DFT results

- defect chalcopyrite HgGa2Se4 (I-4): DD-r²SCANH with spin-orbit coupling calculated E_g 1.98 eV; vs experiment: band gap 1.95 eV (single crystal, photoelectric measurements)
- Sc2GeTe4 (C2/m): r²SCAN+rVV10 crystal density 5.45 g/cc, formation energy ΔE_cp relative to the most competing phases 47 meV atom⁻¹, crystal binding energy relative to isolated atoms 4.22 eV atom⁻¹
- Nd2TeS2 (Pnma): r²SCAN+rVV10 (remark: 4f moments left out) net spin moment 0.00 μB per atom
- Rh6Sn4B (P6_3/mmc): r²SCAN net spin moment 0.00 μB per atom
- Ti6PtSn (Pm-3): r²SCAN shear modulus μ 69 GPa, Young's modulus 178 GPa
- V8N (P4_2/mnm), (001) surface: r²SCAN work function φ 3.66 eV
- Ba4Nb2O9 (P6_3/m), (10-13) surface: r²SCAN surface formation energy 0.82 J/m²
- Sr16Cu7CoO28 (P1): r²SCAN+U calculated E_g 0.75 eV
- ScZr4N5 (I4/m), (001) surface: RPBE (remark: on (001), O next to Zr, H to N and Zr) dissociation barrier of adsorbed H2O (RPBE) 0.22 eV, H2O dissociation TS energy (RPBE) -0.084 eV
- Co2Al9 (P2_1/c): r²SCAN spin polarization of the current (negative for minority spin) 0.00 %, ω_p,min over all directions 2.41 eV, maximum plasma frequency over all directions 3.85 eV, electron mean free path–resistivity product λρ_0 26.4 10⁻¹⁶ Ω m², best-axis resistivity scaling figure of merit ρ_0 × λ 18.4 10⁻¹⁶ Ω m², highest ρλ among the transport axes 38.9 10⁻¹⁶ Ω m²
- Pd5Se (C2/m), (21-1) surface, slab: large: RPBE DFT-RPBE adsorption energy E_ads of S -1.06 eV
- δ3-MoN, (10-11) surface: r²SCAN surface formation energy 2.33 J/m²
- Sr3P4 (Fdd2): r²SCAN formation energy from the elements -1.15 eV atom⁻¹
- Hf2Al3C4 (P6_3/mmc): r²SCAN elongation of the Wulff shape 1, flatness of the crystal's equilibrium form 1.21, Wulff-averaged surface energy 2.10 J/m², E_form (5 nm NP) -0.409 eV atom⁻¹
- Cd5TeSe4 (P3m1), temperature: 300, doping: 20: scattering in proportion to the density of states in r²SCAN Seebeck coefficient at room temperature and a hole concentration of 10²⁰ cm⁻³ (scattering rate proportional to the DOS) 58 μV/K
- Co2PdSe4 (Fd-3m): r²SCAN formation energy from the elements -0.34 eV atom⁻¹
- K4P2O7 (P63/mmc): HSE calculated E_g 5.37 eV
- Sc15In32SbO72 (P3): r²SCAN net spin moment 0.00 μB per atom
- LiAlTiO4 (P4_322), neutral V_O center, O-rich conditions: r²SCAN formation enthalpy 6.32 eV
- MgZnS2 (Pna2_1): r²SCAN shear modulus μ 26 GPa, Young's modulus 70 GPa
- CeZnGe2 (I4/mmm), (105) surface: RPBE (remark: on (105), next to Ce) RPBE dissociative adsorption energy of CO2 (adjacent fragments) -1.86 eV
- ZrWSi (Pnma), (001) surface: r²SCAN work function φ 4.15 eV
- TaCoOs (P6_3/mmc): r²SCAN energy cost of the most favourable interchange of two atoms of different species 1.28 eV
- Ac3CoO6 (Cmc2_1): r²SCAN formation energy from the elements -3.04 eV atom⁻¹